Simulation summary

crystal, symmetry, case, functional, remark, "overall reaction energy, normalised to the number of atoms removed [eV]"
(001)-oriented SnF₄ surface, -, "reaction Sn* + 4 F* + 2 Hhfac(g) → Sn vacancy + SnF2(hfac)2(g) + 2 HF(g) at a top Sn atom (originally bonded to 6 F), lateral cell area of 1.65 nm²", HSE06-D3(BJ)//r2SCAN+rVV10, r2SCAN+rVV10 missed its lab check on which materials etch, 3.37
(100)-oriented LiF surface, -, "reaction Li* + F* + CO(g) → Li vacancy + LiF(CO)(g) at a top Li atom (originally bonded to 5 F), lateral cell area of 1.18 nm²", HSE06-D3(BJ)//r2SCAN+rVV10, not checked against measurements, 3.88
AlOF (amorphous), -, "reaction Al* + 3 F* + 3 HCl(g) → Al vacancy + AlCl3(g) + 3 HF(g) at a top Al atom (originally bonded to 4 F and 2 O), reconstructed surface, 1.39 nm² cell", r2SCAN+rVV10, this method missed its lab check on which materials etch; one site of one small amorphous model, 6.26
fluorinated β-phase Ga₂O₃(010) with 11.6 F per square nanometre, -, "reaction Ga* + 3 F* + 2 HBr(g) → Ga vacancy + GaFBr2(g) + 2 HF(g) at a top Ga atom (originally bonded to 3 F and 2 O), lateral cell area of 1.37 nm²", r2SCAN+rVV10, "this method missed its lab check on which materials etch; the surface is metastable, as it has a lower form", 3.89
"fluorinated bixbyite In2O3(111), with 3.4 F per nm²", -, "reaction In* + 3 F* + 3 H(Me2amd)(g) → In vacancy + In(Me2amd)3(g) + 3 HF(g) (Me2amd = N,N'-dimethylacetamidinate) at a top In atom (originally bonded to 3 O and 3 F), 1.78 nm² cell", r2SCAN+rVV10, this method missed its lab check on which materials etch, 6.04
bare (0001) surface of α-Al₂O₃, -, "reaction Al* + 3 Hhfac(g) → Al vacancy holding 3 H + Al(hfac)3(g) at a top Al atom (originally bonded to 3 O), lateral cell area of 1.37 nm²", ωB97M-V//r2SCAN+rVV10, r2SCAN+rVV10 missed its lab check on which materials etch, -3.45
"SnO₂(110) (rutile, fluorinated, F coverage 9.3 nm⁻²)", -, "reaction Sn* + 4 F* + 3 H2(g) → Sn vacancy + SnH3F(g) + 3 HF(g) at a top Sn atom (originally bonded to 5 O and 1 F), lateral cell area of 1.29 nm²", ωB97M-V//r2SCAN+rVV10, r2SCAN+rVV10 missed its lab check on which materials etch; sensitive to the slab's thickness, 6.71
bulk YF₃ crystal, Pnma, etch reaction YF3(s) + PMe3(g) → YF3(PMe3)(g), rev-vdW-DF2//r2SCAN+rVV10, only r2SCAN+rVV10 has a lab check's verdict, 2.95
α-AlF₃(011̄2) with a single AlF₃ ad-unit, -, "reaction Al* + 3 F* + 2 HI(g) → AlFI2(g) + 2 HF(g) at the added Al atom (originally bonded to 5 F), lateral cell area of 1.92 nm²", ωB97M-V//r2SCAN+rVV10, r2SCAN+rVV10 missed its lab check on which materials etch, 3.97
bulk HfF4, C2/c, etch reaction HfF4(s) + Hhfac(g) → HfF3(hfac)(g) + HF(g), RPBE//r2SCAN+rVV10, only r2SCAN+rVV10 has a lab check's verdict, 0.69
(001)-oriented CuCl₂ surface, -, "reaction Cu* + 2 Cl* + 2 Hacac(g) → Cu vacancy + Cu(acac)2(g) + 2 HCl(g) at a top Cu atom (originally bonded to 4 Cl), lateral cell area of 1.67 nm²", HSE06-D3(BJ)//r2SCAN+rVV10, r2SCAN+rVV10 missed its lab check on which materials etch; a lower magnetic state may exist; its electronic state is in doubt, 3.35
fluorinated m-HfO₂(1̄11) with 18.3 F/nm², -, "reaction Hf* + 4 F* + 2 CH3CN(g) → Hf vacancy + HfF4(CH3CN)2(g) at a top Hf atom (originally bonded to already come out onto the surface, 6.3 Å from its site, and has 6 F), reconstructed surface, 1.31 nm² cell", ωB97M-V//r2SCAN+rVV10, "not checked against measurements; the surface has many rebuilt forms, and lower ones may exist; the surface is metastable, as it has a lower form", 1.59